Calculated properties

| Formula | Space group | System | Theory | Result | measured |
|---|---|---|---|---|---|
| CaCuO2 | P4/mmm | +1.6% biaxial strain in the (110) plane | MS2 | calculated electronic band gap 0.0 eV | unstrained CaCuO2 (P4/mmm): band gap 1.5 eV |
| WGeSi | I4mm | - | rev-vdW-DF2 | electronic density of states near the Fermi level (within about 0.2 eV) 0.190 states/eV per atom; average vF 4.620 10⁵ m/s | - |